reaction Ru(CH2CHCH2)2(cod)* → Ru(CH2CHCH2)2* + cod* on Ru(0001) precovered with 7.5 CO per nm², 1.59 nm² cell, cod: 1,5-cyclooctadiene / RPBE//rev-vdW-DF2 (remark: only an estimate, as no saddle converged) / ETS − E(gas-phase reactant) 4.69 eV
Si-O bond scission in Si(CH3)2(OH)-OSiH3 (low-k SiCOH cluster model) by aqueous F⁻ in the presence of NH4⁺, microsolvated by 3 additional H2O, c(preassociated etchant) = 1 mol/L, associative path / r2SCAN-D4/SMD//B3LYP-D4 (remark: this method missed its lab check) / G_rel of the reactant complex (RC) at 25 °C, with the infinitely separated reactants set to zero 16.0 kJ mol⁻¹ / G_rel of the 1st TS (forming Si–F bond, 25 °C, zero at separated reactants) 63.2 kJ mol⁻¹ / ΔG(separated reactants → intermediate adduct) at 25 °C 56.0 kJ mol⁻¹ / G(TS2) − G(separated reactants) for the Si–O bond-breaking step at 25 °C 71.8 kJ mol⁻¹ / relative Gibbs energy of the post-reaction complex (25 °C, separated reactants as zero) 25.0 kJ mol⁻¹